{"formula": "Ca2CuF6", "sg": "Cmce", "xc": "DFT-r2SCAN", "rms displacement at 298 K (Ca, a) [Å]": 0.083, "rms displacement at 298 K (Ca, b) [Å]": 0.081, "rms displacement at 298 K (Ca, c) [Å]": 0.081, "rms displacement at 298 K (Cu, a) [Å]": 0.076, "rms displacement at 298 K (Cu, b) [Å]": 0.094, "rms displacement at 298 K (Cu, c) [Å]": 0.094}
{"formula": "Sb2(PO4)3", "sg": "R-3", "xc": "DFT-r2SCAN", "rms displacement at 298 K (Sb, c) [Å]": 0.086, "rms displacement at 298 K (Sb, perpendicular to c) [Å]": 0.073, "rms displacement at 298 K (P, c) [Å]": 0.088, "rms displacement at 298 K (P, perpendicular to c) [Å]": 0.080, "rms displacement at 298 K (O, c) [Å]": 0.127, "rms displacement at 298 K (O, perpendicular to c) [Å]": 0.117}
{"formula": "BaPb2IF5", "sg": "P4/nmm", "xc": "DFT-r2SCAN", "rms displacement at 298 K (F, c) [Å]": 0.137, "rms displacement at 298 K (F, perpendicular to c) [Å]": 0.141}
{"formula": "Bi2GeO5", "sg": "Cmc2_1", "xc": "DFT-r2SCAN", "rms displacement at 298 K (O, a) [Å]": 0.114, "rms displacement at 298 K (O, b) [Å]": 0.107, "rms displacement at 298 K (O, c) [Å]": 0.103}
{"formula": "1T-HfTe2", "sg": "P-3m1", "xc": "r2SCAN+rVV10", "rms displacement at 298 K (Hf, c) [Å]": 0.106, "rms displacement at 298 K (Hf, perpendicular to c) [Å]": 0.092, "rms displacement at 298 K (Te, c) [Å]": 0.093, "rms displacement at 298 K (Te, perpendicular to c) [Å]": 0.088}
{"formula": "CdZnTe2", "sg": "I-42d", "xc": "r2SCAN+rVV10", "rms displacement at 298 K (Cd, c) [Å]": 0.146, "rms displacement at 298 K (Cd, perpendicular to c) [Å]": 0.140, "rms displacement at 298 K (Zn, c) [Å]": 0.130, "rms displacement at 298 K (Zn, perpendicular to c) [Å]": 0.133, "rms displacement at 298 K (Te, c) [Å]": 0.117, "rms displacement at 298 K (Te, perpendicular to c) [Å]": 0.117}
{"formula": "AcBrClF", "sg": "R3m", "xc": "r2SCAN+rVV10", "rms displacement at 298 K (F, c) [Å]": 0.207, "rms displacement at 298 K (F, perpendicular to c) [Å]": 0.096}
{"formula": "La2CoInO6", "sg": "P2_1/c", "xc": "r2SCAN+U", "rms displacement at 298 K (La, a) [Å]": 0.071, "rms displacement at 298 K (La, b) [Å]": 0.074, "rms displacement at 298 K (La, c) [Å]": 0.071, "rms displacement at 298 K (Co, a) [Å]": 0.054, "rms displacement at 298 K (Co, b) [Å]": 0.055, "rms displacement at 298 K (Co, c) [Å]": 0.054}
{"formula": "BaYInO4", "sg": "P21/c", "xc": "DFT-r2SCAN", "rms displacement at 298 K (Ba, a) [Å]": 0.090, "rms displacement at 298 K (Ba, b) [Å]": 0.083, "rms displacement at 298 K (Ba, c) [Å]": 0.091, "rms displacement at 298 K (Y, a) [Å]": 0.067, "rms displacement at 298 K (Y, b) [Å]": 0.067, "rms displacement at 298 K (Y, c) [Å]": 0.078}
{"formula": "La2CoGeO6", "sg": "P2_1/c", "xc": "r2SCAN+U", "rms displacement at 298 K (Ge, a) [Å]": 0.056, "rms displacement at 298 K (Ge, b) [Å]": 0.057, "rms displacement at 298 K (Ge, c) [Å]": 0.056, "rms displacement at 298 K (O, a) [Å]": 0.081, "rms displacement at 298 K (O, b) [Å]": 0.086, "rms displacement at 298 K (O, c) [Å]": 0.082}
{"formula": "Ca4BiNTe", "sg": "Cmcm", "xc": "r2SCAN+rVV10", "rms displacement at 298 K (N, a) [Å]": 0.080, "rms displacement at 298 K (N, b) [Å]": 0.099, "rms displacement at 298 K (N, c) [Å]": 0.080, "rms displacement at 298 K (Te, a) [Å]": 0.099, "rms displacement at 298 K (Te, b) [Å]": 0.091, "rms displacement at 298 K (Te, c) [Å]": 0.100}
{"formula": "red ZnP2", "xc": "DFT-r2SCAN", "rms displacement at 298 K (Zn, c) [Å]": 0.089, "rms displacement at 298 K (Zn, perpendicular to c) [Å]": 0.092, "rms displacement at 298 K (P, c) [Å]": 0.081, "rms displacement at 298 K (P, perpendicular to c) [Å]": 0.079}